crystal, symmetry, system, method, remark, result
gas-phase dissociative electron attachment e⁻ + TaCl5(SMe2) → TaCl4(SMe2)⁻ + Cl, -, -, ωB97M-V//ωB97X-D3(BJ), not checked against measurements, thermochemical reaction threshold ΔE(0 K) 1.73 eV
"Cl-transfer step from adsorbed SiHCl2 to the Mo(110) surface, SiHCl2* → SiHCl* + Cl*", -, -, optB88-vdW//rev-vdW-DF2, not checked against measurements, reaction energy with each species adsorbed separately -1.04 eV
amorphous InGaZnO4 (cooled at 3 K/ps), -, "O atom (bonded to 2 In and 2 Ga; to 1 In and 2 Ga without the defect; 3.13 Å from the defect) at an O vacancy holding one H (charge +1; as H on metal; the missing O was bonded to 2 In, 1 Ga and 1 Zn; nearest metals In at 2.1 Å, Zn at 2.2 Å, Ga at 2.2 Å, In at 2.8 Å and Ga at 3.3 Å)", LAK on r²SCAN geometries, such values missed their lab check; a learned potential made the glass; includes a lasting rearrangement of the glass, C_Q(¹⁷O) 2.53 MHz
silicon (Si), -, "substitutional gallium dopant paired with a substitutional platinum dopant, net spin 1 μB at charge 0 and 0 μB at charge -1", HSE06 + one-dimensional multiphonon theory, "the spin is unsure; from an extrapolated curve; such values missed their lab check badly, and real capture can be far faster", "direct NMP electron capture cross section, 300 K, charge state 0 2.8e-16 cm²; direct NMP electron capture cross section, 150 K, charge state 0 7.2e-17 cm²; direct NMP electron capture cross section, 450 K, charge state 0 4.2e-16 cm²; electron capture coefficient Cn at 300 K by direct multiphonon capture, initial charge state 0 5.7e-09 cm³/s; Eσ for electron capture near 300 K, initial charge state q = 0 0.04 eV"
(10-10)-oriented AlN functionalized with a single NH2 at every surface Al site and a single H at every surface N site, -, "reaction N-AlMe2* + NH2 → N-AlMe(CH2)* + NH3 (hydrogen abstraction by a radical; following N-H* + AlMe3 → N-AlMe2* + CH4; the grafted Al is bonded to one N and one NH2 of the surface), 0.93 nm² cell", r²SCAN+rVV10, -, ZPE(TS) − ZPE(adsorbed reactants) -0.05 eV; ZPE contribution to the barrier height measured from the separated reactants -0.01 eV; ZPE(separated products) − ZPE(separated reactants) 0.06 eV
the reaction Ru(acac)(CO)* → Ru(acac)* + CO* on Ru(0001), -, acac: acetylacetonate, RPBE//rev-vdW-DF2, -, forward activation barrier from the adsorbed reactant 0.83 eV
amorphous In-Ga oxide (In:Ga = 2:1), -, "In atom (bonded to 5 O; to 6 O without the defect; 3.40 Å from the defect) at an O vacancy holding one H (charge -1; as H on metal; the missing O was bonded to 2 In and 1 Ga; nearest metals In at 1.4 Å, In at 1.9 Å, Ga at 2.2 Å, In at 3.4 Å and In at 3.4 Å)", LAK on r²SCAN geometries, "such values missed their lab check, which had only other elements; a learned potential made the glass; metals trap two of the electrons, and in HSE06 such forms are almost never as stable as charge +1", ¹¹⁵In NQCC (C_Q) -259 MHz
bare Rh(111), -, "Cl atom (bonded to S; one of 2 alike) of intact adsorbed SOCl2, coverage 1.01 per nm²", r²SCAN ΔSCF on r²SCAN+rVV10 geometries, "not checked against measurements; at best metastable, as a reacted form is lower", "ΔBE(Cl 2p3/2) vs. Cl bonded to S in SOCl2(g) (adsorbate-free surface work function Φ added) -3.74 eV; Cl 2p3/2 CLS in the initial-state approximation, relative to Cl bonded to S in gas-phase SOCl2, after addition of the adsorbate-free slab's work function -0.38 eV; core-hole screening part of the Cl 2p3/2 CLS relative to Cl bonded to S in an isolated SOCl2 molecule, with the pre-adsorption surface work function added to the binding energy -3.36 eV"
SiH2I2* → SiHI2* + H* on the Si-terminated tetragonal MoSi2(112) surface, -, -, optB88-vdW//rev-vdW-DF2, not checked against measurements, reaction energy with each species adsorbed separately -1.23 eV
"fluorinated α-Al2O3(0001), with 5.1 terminal F and 5.1 bridging F per nm²", -, surface F atom (bonded to Al; level with the surface's top heavy atom; one of 7 alike), r²SCAN+rVV10, -, bond length d(F-Al) 1.63 angstrom
Si-face 4H-SiC(0001) with 1 ML of H in on-top sites, -, "surface Si atom (bonded to 3 C, and to O of the adsorbate; level with the adsorbate-free surface's top heavy atom) beside reacted N2O (split into N2 (with no bond to the surface) and OH (with H from the slab, on Si)), coverage 1.02 per nm²", r²SCAN on r²SCAN+rVV10 geometries, other products may be lower, "ground-state q_Bader(Si) 2.89 e; net Bader charge of the core-ionized silicon atom, core-hole charge included 2.17 e"
hydroxylated monoclinic ZrO2(-111) with 4.5 bridging OH nm⁻², -, "reaction Ru(tmm)(CO)3 → Ru(tmm)(CO)2* + CO (Ru(tmm)(CO)3 = tricarbonyl(trimethylenemethane)ruthenium) at a full inhibitor layer of (dimethylamino)trimethylsilane (bound by SiMe3(NMe2) + H* → SiC3H9* + C2H7N; 3.0 per nm²), 1.33 nm² cell, gas at 10 Pa", transition-state theory on HSE06-D3(BJ)//r²SCAN+rVV10, "not checked against measurements; from a constrained structure, not a true saddle; the final products' energy is unknown; with estimated vibrations", "log₁₀ of the net reaction rate per surface site (s⁻¹) at 150 °C, side reactions ignored -42.7; log₁₀ of the net reaction rate per surface site (s⁻¹) at 250 °C, side reactions ignored -34.7; log₁₀ of the net reaction rate per surface site (s⁻¹) at 350 °C, side reactions ignored -29.2"
SiH3⁻ formation from Al(SiH3)2 by gas-phase DEA with loss of neutral Al(SiH3), -, -, PBE0-D3(BJ)//ωB97X-D3(BJ), not checked against measurements, thermochemical reaction threshold ΔE(0 K) 0.50 eV
free-standing 2H-MoSe2 ML with Re at one Mo site and an H atom adsorbed beside it, -, -, dielectric-dependent range-separated hybrid r²SCAN, -, favored charge state with the Fermi energy at the gap centre 0.00 e; maximum stable charge state 2 e; smallest stable q (signed) 0.00 e
Ge4Se3S, P-1, "aluminum replacing germanium, an ordered alloy, on the 2i site with 1 S + 2 Se neighbours at a mean 2.53 Å", HSE06, not checked against measurements, most positive stable charge state 1 e; lowest value of q among the stable charge states -1 e
ruthenium aluminide (RuAl), Pm-3m, "vacancy-assisted manganese migration, on Ru's site, paired with a vacancy of Ru", RPBE on r²SCAN geometries, not checked against measurements, binding energy of the solute–vacancy pair (positive values mean binding) 0.04 eV
MeOH adsorbed on bare Pt(111), -, "coverage 0.94 per nm², intact", r²SCAN+rVV10, this method missed its lab check, "energy of adsorption, negative when adsorption is favorable -0.71 eV"
"e + CF3CH=CHF → F + CHFCHCF2+ + 2e (dissociative ionization, gas phase)", -, "parent molecule: (E)-1,3,3,3-tetrafluoropropene", B2GP-PLYP-D3(BJ)//ωB97X-D3(BJ), this method's mean absolute error is over its lab check's limit, thermochemical reaction threshold ΔE(0 K) 12.41 eV
"gas-phase electron–RhI2 collision process yielding the RhI⁺ fragment ion, a neutral I atom and 2 free electrons", -, -, r²SCAN-D4//ωB97X-D3(BJ), "not checked against measurements; includes a large, rough spin-orbit shift; a ground state's spin is unsure", thermochemical reaction threshold ΔE(0 K) 10.50 eV
amorphous SiO2 with 4.1 OH per 100 Å² of surface, -, "reaction O-H* + Hf(NMe2)4 → O-Hf(NMe2)3* + HNMe2 (Hf(NMe2)4 = tetrakis(dimethylamido)hafnium) at a full inhibitor layer of methanesulfonic acid (bound by MeSO3H + OH* → CH3SO3* + H2O; 3.4 per nm²), 1.45 nm² cell, gas at 10 Pa", transition-state theory on HSE06-D3(BJ)//r²SCAN+rVV10, "not checked against measurements; from a constrained structure, not a true saddle; one patch of a glass that a learned potential made; the slab has a lower form; with estimated vibrations", log10 of the rate constant from the adsorbed state in s⁻¹ at 250 °C -4.7
one Pd atom on free-standing monolayer 1T-PtS2 with one S vacancy in the upper face, -, "where it lands from above, in a periodic sheet of 47 atoms", r²SCAN+rVV10, -, "HOMO level, with the atom-side vacuum level as zero -6.42 eV; LUMO energy relative to the vacuum level on the atom's side -4.49 eV"
extra Na atom in amorphous SiOₓ with x = 1.75, -, "charge +1, Fermi level at mid-gap, mean over cells' lowest sites", r²SCAN+rVV10 on r²SCAN geometries, not checked against measurements; the glass is a bond-switching model, E_sol vs. bulk Na -1.13 eV; solution energy (atomic Na reference) -2.27 eV
a free-standing (001) film of 6 cation layers cut from polar orthorhombic (Pca21) Hf0.5Zr0.5O2, -, "polar axis c, Hf and Zr in alternate planes, at +3% biaxial strain, with 1 × (OH⁻ added on the positive face and H⁺ added on the negative face) per 28 Å² cell", PBEsol on r²SCAN+rVV10 geometries, not checked against measurements; includes the effect of the field from its faces' net charge, "excess energy per surface area (mean of both faces, relative to the equally strained crystal and free H2O at 0 K) 1.149 J/m²; energy relative to the bulk monoclinic (P21/c) phase without strain and free H2O at 0 K 474.2 meV per cation"
[Sb(C2H3O2)(OH)2(H2O)] = [Sb(C2H3O2)(OH)3]⁻ + H⁺ in aqueous solution, -, "ligand, in any protonation state: acetate", PBE0-D3(BJ)/SMD//B3LYP-D4 with 12 explicit outer waters, the same calculation in ωB97M-V/SMD missed its lab check; the method's mean absolute error on like measurements is 2.2 log units, "dissociation constant (pKa, 25 °C) 5.5"
the gas-phase dissociative electron attachment e⁻ + AlCl(NMe2)2 → AlCl(NMe2)⁻ + NMe2, -, -, r²SCAN-D4//ωB97X-D3(BJ), not checked against measurements, thermochemical reaction threshold ΔE(0 K) 2.01 eV
pristine anatase TiO2(101), -, "C atom (in C3H9Si; bonded to 3 H and Si; one of 3 alike) of reacted SiMe3Cl (split into C3H9Si (on O) and Cl (on Ti)), coverage 0.86 per nm²", r²SCAN+rVV10, other products may be lower, smallest bond length d(C–H) 1.09 angstrom; length of the longest carbon–hydrogen bond 1.10 angstrom; bond length d(C-Si) 1.86 angstrom; vertical distance above the highest heavy atom of the adsorbate-free surface 2.0 angstrom
zinc-blende SiGe, -, "carbon replacing silicon paired with a vacant silicon site, an ordered alloy, net spin 1 μB at charge +1 and 0 μB at charge 0", HISS, the same atoms are lower as another defect; the spin is unsure; may be a broken-symmetry spin state; such values missed their lab check, emission linewidth at 0 K for electron capture by the +1 charge state 0.09 eV; full width at half maximum of the emission band at 0 K for hole capture at charge 0 0.09 eV
an isolated pair of neutral Si and P atoms, -, "lowest electronic state found, head-on collision, by centre-of-mass energy", scalar-relativistic LDA, not checked against measurements, minimum internuclear distance at a collision energy of 1000 eV 0.404 angstrom; minimum internuclear distance at a collision energy of 3000 eV 0.2444 angstrom
O dangling bond (backed by one Si) with F in place of the O near the interface of SiO2 on Si(001), -, 4.0 Å into the amorphous SiO2 from interface 1, HSE06, one site in one model; not checked against measurements, passivation reaction energy (negative if exothermic) exchanging atoms with F2 molecules and O2 molecules (Fermi level at mid-gap of Si) -2.50 eV
MgAl2O4 glass, -, "reaction Mg-O + H2O → Mg-OH + H-O of one molecule with one Mg-O bond, at one 2.14 Å bond picked for a low product, with the attacked Mg bonded to 5 O, and the leaving O to 2 Al and 2 Mg at angles of 106°, 116° and 130° to the bond, before the molecule comes", r²SCAN+rVV10, a learned potential made the glass, partial charge of the attacked magnesium from Bader analysis 1.69 e; Bader charge q(O) of the leaving atom -1.68 e
the gas-phase dissociative electron attachment e⁻ + Ge(vinyl)4 → Ge(vinyl)3 + C2H3⁻, -, -, PBE0-D3(BJ)//ωB97X-D3(BJ), not checked against measurements, thermochemical reaction threshold ΔE(0 K) 2.97 eV
aqueous reaction Si(OH)3(C≡CH) + HF → C2H2 + SiF(OH)3, -, "undissociated molecules at 1 mol/L in pure water, no explicit solvent", DLPNO-CCSD(T)/CBS//B3LYP-D4 plus ωB97M-V/SMD solvation, checked against only a few measurements; the continuum hydrates HF too weakly, reaction free energy at 25 °C -102.0 kJ mol⁻¹